Computed values

With DFT (PBE), we obtain for MgGeP2(010) surface (Pna21) (16.3 Å thin film) a theoretical Eg^dir of 1.619 eV. When bulk MgGeP2 (sphalerite, F-43m) is measured, the band gap is 2.0 eV.

Calculations on the mercury zirconium sulfide HgZrS3 (R-3c) with DFT (PBEsol) yield a theoretical Eg^dir of 0.998 eV.